Simulation summary

compound	space group	case	functional	result
first transition state in the aqueous cleavage of the Hf-O bond of Hf(OH)3-OAl(OH)2(H2O) (a cluster model of doped or mixed HfO2) by H2O2 (keeping its O-O bond)	-	3 further explicit waters, etchant at 1 mol/L, a path on which the metal first binds the new group; at this point: Hf-O forms	ωB97M-V/SMD//B3LYP-D4	WBI(Hf–O, forming) 0.09
hexagonal Ru	P6_3/mmc	randomly distributed Rh_Ru substitutional defects, defect-to-lattice-site ratio 6.2:100, frozen ions, orientationally averaged	LDA + Kubo-Greenwood on PBEsol geometries	residual resistivity ρ0 2.6 uOhm cm; ratio of residual resistivity ρ0 to defect content 0.42 μΩ cm per % of sites